| compound | symmetry | theory | result |
|---|---|---|---|
| Na3Pu3VS8 | R-3m | r2SCAN | nearest neighbours (V–S) 2.51 Å; nearest neighbours (Pu–S) 2.75 Å; nearest neighbours (Na–S) 2.88 Å |
| SrCa2IrO6 | P21/c | r2SCAN | electron mass (along c) 4.2 m_e; electron mass (along b) 5.0 m_e |